PET-OMat-S (machine-learned potential) gives Fe$_{5}$ZrB$_{2}$ (Immm) a frequency of the lowest Γ-point optical mode (negative values denote imaginary frequencies) of 118.1 cm⁻¹.
r2SCAN+rVV10 gives YbNaCs$_{2}$F$_{6}$ (Fm$\bar{3}$m) (remark: 4f levels left out) a theoretical energy gap of 8.20 eV.
HSE06 predicts that AlLi$_{2}$ (Cmcm) (at the lattice parameters of Ti$_{2}$Al) has a theoretical energy gap of 0.00 eV.
MACE-MPA-0 (machine-learned potential) gives InAg$_{2}$SeS$_{2}$ (Cc) ((001)-plane biaxial strain: +2%) a strain-induced change in total energy of 4.174 meV/atom and an average in-plane normal stress (+ tensile, − compressive) of 1.297 GPa.